Calculated properties

Compound  Symmetry  System  Method  Remark  Result
CaAs<sub>2</sub>  P2<sub>1</sub>/m, no. 11  -  r2SCAN with spin–orbit coupling  The undoped crystal's own electrons and holes change the coefficient by 10 μV/K or more up to 10¹⁹ per cm³ at 300 K, up to 10¹⁹ at 600 K and up to 10²⁰ at 900 K, and the second set's often at heavier doping and lower temperature too. Those values, of which some even have their sign reversed, hang on the overlap, and on giving electrons and holes the same relaxation time. r2SCAN can close a real gap  carrier concentration n = p in the undoped material at 300 K 4.1e+18 cm⁻³; carrier concentration n = p in the undoped material at 600 K 1.6e+19 cm⁻³; carrier concentration n = p in the undoped material at 900 K 4.2e+19 cm⁻³
MgInAlS<sub>4</sub>  I-4, no. 82  holes  r2SCAN with spin–orbit coupling  -  thermoelectric power at 600 K and a carrier density of 1e+18 cm⁻³ 804 uV/K; thermoelectric power at 600 K and a carrier density of 1e+19 cm⁻³ 605 uV/K; thermoelectric power at 600 K and a carrier density of 1e+20 cm⁻³ 407 uV/K; thermoelectric power at 600 K and a carrier density of 1e+21 cm⁻³ 211 uV/K